interstitial H in amorphous InGaZnO4, 168-atom sample no. 5 by HSE06 + transition-state theory with r²SCAN prefactors (remark: a learned potential made the glass; the activation energy is too high, to judge by measurements) => log10 of the effective defect diffusivity in cm²/s at 100 °C, Fermi level at the conduction band minimum, including trapping at charge -1 -17.7, log10 of the effective defect diffusivity in cm²/s at 200 °C, Fermi level at the conduction band minimum, including trapping at charge -1 -14.4, log10 of the effective defect diffusivity in cm²/s at 300 °C, Fermi level at the conduction band minimum, including trapping at charge -1 -12.3, log10 of the effective defect diffusivity in cm²/s at 400 °C, Fermi level at the conduction band minimum, including trapping at charge -1 -10.7